Calculated properties

[DD-r2SCAN] baddeleyite-type hafnium oxide, gold-for-hafnium substitution, overall spin moment 1 μB when the defect charge is 0, 0 μB when it is -1 (remark: one charge is never the lowest (negative U); the host also self-traps holes; such barriers missed their lab check, and real ones can be far lower): hole capture barrier from Marcus theory (initial charge state -1) = 0.01 eV
[HSE06 hybrid DFT] diamond cubic Si [Fd-3m], vacancy of Si next to interstitial Cl, net spin 0 μB at charge +1 and 1 μB at charge 0 (remark: may be a broken-symmetry spin state; other motions may carry the capture; such barriers missed their lab check, and real ones can be far lower): ΔEb for e⁻ capture (Marcus), initial charge state +1 = 0.12 eV